Simulation summary

r2SCAN with semicore states run on a-InGaZnO4 cooled at a rate of 270 × 10¹² K/s, In atom (bonded to 5 O at 2.08 to 2.18 Å), no defects, quench #5 (remark: such values missed their lab check, which had only other elements; a learned potential made the glass) finished: quadrupole coupling C_Q of ¹¹⁵In = 256 MHz